LaPdMnGe2 (space group I-4m2), (110)-plane biaxial strain: -1% by DFT-PBEsol (remark: without LO-TO splitting) -> maximum zone-center phonon frequency (no LO-TO splitting) 239 cm⁻¹